Simulation summary

We ran r²SCAN+rVV10 on layered hexagonal (held flat) Al0.83Sc0.17N with compensating vacancies on 4.17% of the cation sites and compensating vacancies on 4.17% of the N sites (zero stress, one Al38Sc8N46 special quasirandom structure (SQS)) and found that its average volume per cation is 20.69 Å^3 and its c/a is 1.255.
When t-phase HfO2 (space group P42/nmc) with 3.12 cation% Gd and 3.12 cation% Ta (zero stress, one Hf30GdTaO64 special quasirandom structure (SQS)) is calculated with r²SCAN+rVV10, the average volume per cation is 33.19 Å^3.